Calculated properties

NbVF6 (I4/mmm), +1% biaxial strain in the (110) plane by DFT-PBEsol -> density of states within about 0.4 eV of the Fermi level 0.524 states/eV per atom, largest spin moment on one atom 2.262 μB, energy relative to the unstrained cell 2.298 meV/atom, mean in-plane stress, positive in tension 2.524 GPa